Simulation summary

According to r2SCAN, gold substituting for titanium (AuTi) in MoSi2-type PdTi$_2$ (I4/mmm, tetragonal) (1 in every 18 substituted) has a density of electronic states g(E) within roughly 0.4 eV on either side of the Fermi level of 0.842 states/eV per atom.
At the r2SCAN+SOC level, Au$_3$Bi$_3$In$_4$(11$\bar{2}$0) surface (P3m1, trigonal) (6.7 Å thick) (remark: doubtful) shows a density of electronic states g(E) within roughly 0.2 eV on either side of the Fermi level of 0.302 states/eV per atom.